- Ag3Ge (I4/mmm, no. 139): Meep, on r²SCAN wire-grid ER (193 nm) 11.3 dB, TM transmittance of the wire grid at 193 nm 24 %
- scandium digermanide (ScGe2) (Cmmm, no. 65): r²SCAN mean imaginary relative permittivity ε″ due to interband transitions in the 800–2500 nm range 44.0, mean absorption cross section per unit volume of a small sphere in water at wavelengths from 700 to 1350 nm 4.3 μm² per μm³, mean absorption cross section per unit volume of a small sphere in water at wavelengths from 400 to 700 nm 12.8 μm² per μm³